First-principles data

Crystal; Space group; Method; Result
SrPtGa2Ge; Imm2; r²SCAN; "permittivity at 633 nm (ε1) 4.6; permittivity at 633 nm (ε2) 22"
Rh5SnP; P4/mmm; r²SCAN; "wavelength (dip in reflectance) 630 nm; reflectance (dip in reflectance) 53 %"